Computed values

According to r²SCAN + spin-orbit coupling, hole-type charge carriers in TlLiHPO3 (C2, #5) has a thermopower S with 1e+18 carriers/cm³ at room temperature of 735 μV K⁻¹, a thermopower S with 1e+19 carriers/cm³ at room temperature of 537 μV K⁻¹, a thermopower S with 1e+20 carriers/cm³ at room temperature of 340 μV K⁻¹ and a thermopower S with 1e+21 carriers/cm³ at room temperature of 152 μV K⁻¹.
According to r²SCAN + spin-orbit coupling, electron transport in InSb2Se (C2/m, #12) (remark: The undoped crystal's own electrons and holes change the coefficient by 10 μV/K or more up to 10¹⁹ per cm³ at 300 K, up to 10²⁰ at 600 K and up to 10²⁰ at 900 K, and the second set's often at heavier doping and lower temperature too. Those values, of which some even have their sign reversed, hang on the overlap, and on giving electrons and holes the same relaxation time. r2SCAN can close a real gap. HSE06 gives these bands a gap of 0.17 eV) has a thermopower S with 1e+18 carriers/cm³ at room temperature of 17 μV K⁻¹, a thermopower S with 1e+19 carriers/cm³ at room temperature of -48 μV K⁻¹, a thermopower S with 1e+20 carriers/cm³ at room temperature of -84 μV K⁻¹ and a thermopower S with 1e+21 carriers/cm³ at room temperature of -38 μV K⁻¹.